formula, symmetry, case, theory, remark, result
Ta2Mo3S10, "Cm, #8", "nanosheet, 1 layer", HISS, -, density of states within about 0.2 eV of the Fermi level 0.208 states/eV per atom
YPdBC, -, "(100) film, about 9 Å thick (on the ordered crystal's own axes)", HSE06 hybrid DFT, -, density of states within about 0.2 eV of the Fermi level 0.165 states/eV per atom
Ru2IrSi3, P4/mmm, "(110) surface, 4.2 Å film", r2SCAN meta-GGA, doubtful, density of states within about 0.2 eV of the Fermi level 0.546 states/eV per atom
Zr3GaN, "Cmcm, #63", -, vdW-DF3-opt2, -, density of states within about 0.2 eV of the Fermi level 0.625 states/eV per atom
(11-20)-oriented Ti2CoAl surface, "R3m, #160", 7.1 Å film, r2SCAN meta-GGA, doubtful, density of states within about 0.2 eV of the Fermi level 0.675 states/eV per atom; spin polarisation near the Fermi level -3.59 %; largest spin moment on one atom 1.647 μB
(11-20)-oriented Co3Zn surface, "R-3m, #166", 6.3 Å film, HISS, "doubtful: the run may have ended in a false, metastable or unconverged electronic or spin state", density of states within about 0.2 eV of the Fermi level 0.148 states/eV per atom; spin polarisation near the Fermi level 78.81 %; largest spin moment on one atom 2.267 μB
(100)-oriented Ta2NbW5 surface, "I4/mmm, #139", 9.0 Å film, DFT (PBEsol), doubtful, density of states within about 0.2 eV of the Fermi level 0.698 states/eV per atom
HfTaS3Se, "Pm, #6", "nanosheet, 1 layer", HSE06+D3(BJ), doubtful, density of states within about 0.2 eV of the Fermi level 0.311 states/eV per atom
YTi2Ga2, I4/mmm, "(100) surface, 4.0 Å film", PBEsol+SOC, -, "density of states within about 0.2 eV of the Fermi level 1.128 states/eV per atom; largest spin moment on one atom 0.848 μB; largest orbital moment on one atom, in size 0.013 μB"
BaAg2Zn2, "I4/mmm, #139", -, HSE06 hybrid DFT, -, density of states within about 0.2 eV of the Fermi level 0.399 states/eV per atom
(100)-oriented CaIn2Ga2 surface, "I4/mmm, #139", 4.6 Å film, HSE06 hybrid DFT, doubtful, density of states within about 0.2 eV of the Fermi level 0.400 states/eV per atom
(010)-oriented Fe2CoPt3 surface, "Cmmm, #65", 5.7 Å film, DFT (PBEsol), -, density of states within about 0.2 eV of the Fermi level 1.098 states/eV per atom; spin polarisation near the Fermi level -50.48 %; largest spin moment on one atom 3.205 μB
VPd3, -, "(111) slab, about 11 Å thick, with Zn for the outermost Pd", optB88-vdW, -, density of states within about 0.2 eV of the Fermi level 1.170 states/eV per atom; spin polarisation near the Fermi level 63.83 %; largest spin moment on one atom 2.479 μB
(100)-oriented MoRuAl4 surface, "Cmmm, #65", 4.5 Å film, DFT-LDA, -, density of states within about 0.2 eV of the Fermi level 0.946 states/eV per atom
(001)-oriented LaIrAl2 surface, "Cmcm, #63", 11.0 Å film, r2SCAN meta-GGA, -, density of states within about 0.2 eV of the Fermi level 0.567 states/eV per atom
(010)-oriented La2CoPtGe4 surface, "Amm2, #38", 10.7 Å film, HISS, -, density of states within about 0.2 eV of the Fermi level 0.407 states/eV per atom